Calculated properties

When BaLaAuS3 (Pnma) is calculated with the study of doping limits (r2SCAN, against HSE06's band edges), the p-type doping limit above the VBM is 1.08 eV and the n-type dopability limit below the conduction-band minimum (CBM) is 0.826 eV.
When CuIn2AsTe2 (Imm2, #44) is calculated with the study of doping limits (r2SCAN+rVV10, against HSE06's band edges), the p-type doping limit above the VBM is 0.05 eV and the n-type dopability limit below the conduction-band minimum (CBM) is 0.13 eV.
When Y2(CN2)NBr (Cmmm, #65) is calculated with the study of doping limits (r2SCAN+rVV10, against HSE06's band edges), the p-type doping limit above the VBM is 0.49 eV.
When Ga2SiTe (I-42d, #122) is calculated with the study of doping limits (r2SCAN, against HSE06's band edges), the p-type doping limit above the VBM is 0.06 eV and the n-type dopability limit below the conduction-band minimum (CBM) is 0.49 eV.
We ran the study of doping limits (r2SCAN, against HSE06's band edges) on inverse spinel dizinc stannate (P4122, #91) and found that its p-type doping limit above the VBM is 1.63 eV and its n-type dopability limit below the conduction-band minimum (CBM) is -0.682 eV.
We ran the study of doping limits (r2SCAN+rVV10, against HSE06's band edges) on Ca5Al2Sb6 (Pbam, #55) and found that its p-type doping limit above the VBM is -0.54 eV and its n-type dopability limit below the conduction-band minimum (CBM) is -0.39 eV.
We ran the study of doping limits (r2SCAN, against HSE06's band edges) on TlV3O8 (P21/m, #11) and found that its p-type doping limit above the VBM is 1.14 eV.
When ZnGeTeO6 (P42nm, #102) is calculated with the study of doping limits (r2SCAN, against HSE06's band edges), the p-type doping limit above the VBM is 1.68 eV and the n-type dopability limit below the conduction-band minimum (CBM) is -0.22 eV.
We ran the study of doping limits (r2SCAN, against HSE06's band edges) on Cu4ZnP10 (R3m, #160) and found that its p-type doping limit above the VBM is 0.09 eV.
We ran the study of doping limits (r2SCAN, against HSE06's band edges) on Rb2ZnSnSe4 (I-4, #82) and found that its p-type doping limit above the VBM is 0.29 eV and its n-type dopability limit below the conduction-band minimum (CBM) is 0.40 eV.
We ran the study of doping limits (r2SCAN+rVV10, against HSE06's band edges) on ScSbS3 (Pnma, #62) and found that its p-type doping limit above the VBM is 0.55 eV and its n-type dopability limit below the conduction-band minimum (CBM) is 0.368 eV.
When Rb2MgSiTe4 (I-42m, #121) is calculated with the study of doping limits (r2SCAN+rVV10, against HSE06's band edges), the p-type doping limit above the VBM is 0.19 eV, the n-type dopability limit below the conduction-band minimum (CBM) is 0.50 eV and the max(n-type doping limit below CBM, p-type doping limit above VBM) is 0.50 eV.
We ran the study of doping limits (r2SCAN, against HSE06's band edges) on La3YO6 (R-3, #148) and found that its p-type doping limit above the VBM is 0.79 eV.
When LiGeSbTe3 (P1) is calculated with the study of doping limits (r2SCAN+rVV10, against HSE06's band edges), the p-type doping limit above the VBM is 0.10 eV and the n-type dopability limit below the conduction-band minimum (CBM) is 0.21 eV.
We ran the study of doping limits (r2SCAN, against HSE06's band edges) on MgCdSe2 (Pna21) and found that its p-type doping limit above the VBM is 0.07 eV and its n-type dopability limit below the conduction-band minimum (CBM) is -0.49 eV.
When As4Te3Se3 (Cm, #8) is calculated with the study of doping limits (r2SCAN+rVV10, against HSE06's band edges), the p-type doping limit above the VBM is -0.03 eV.
We ran the study of doping limits (r2SCAN, against HSE06's band edges) on ZnGa3ON3 (Pmn21, #31) and found that its p-type doping limit above the VBM is 1.87 eV and its n-type dopability limit below the conduction-band minimum (CBM) is -0.20 eV.
When BiCuTe2 (P3m1, #156) is calculated with the study of doping limits (r2SCAN+rVV10, against HSE06's band edges), the p-type doping limit above the VBM is -0.15 eV and the n-type dopability limit below the conduction-band minimum (CBM) is 0.85 eV.
We ran the study of doping limits (r2SCAN+rVV10, against HSE06's band edges) on Be2TeSe (P-4m2, #115) and found that its p-type doping limit above the VBM is -0.79 eV, its n-type dopability limit below the conduction-band minimum (CBM) is 0.34 eV and its max(n-type doping limit below CBM, p-type doping limit above VBM) is 0.34 eV.
When alpha-PbO2-type titanium(IV) oxide is calculated with the study of doping limits (r2SCAN, against HSE06's band edges), the p-type doping limit above the VBM is 1.58 eV, the n-type dopability limit below the conduction-band minimum (CBM) is -0.19 eV and the lower of the n-type and p-type doping limits is -0.19 eV.
We ran the study of doping limits (r2SCAN+rVV10, against HSE06's band edges) on Ag2ZnGeTe4 (I-4, #82) and found that its p-type doping limit above the VBM is -0.06 eV and its n-type dopability limit below the conduction-band minimum (CBM) is 0.43 eV.
When GaAlN2 (Pna21, #33) is calculated with the study of doping limits (r2SCAN, against HSE06's band edges), the p-type doping limit above the VBM is 0.28 eV, the n-type dopability limit below the conduction-band minimum (CBM) is -0.41 eV and the max(n-type doping limit below CBM, p-type doping limit above VBM) is 0.28 eV.
When Mg2CdSe3 (Cc) is calculated with the study of doping limits (r2SCAN+rVV10, against HSE06's band edges), the p-type doping limit above the VBM is 0.25 eV, the n-type dopability limit below the conduction-band minimum (CBM) is -0.30 eV and the max(n-type doping limit below CBM, p-type doping limit above VBM) is 0.25 eV.
We ran the study of doping limits (r2SCAN, against HSE06's band edges) on AuAsO4 (C2/c) and found that its p-type doping limit above the VBM is 0.46 eV.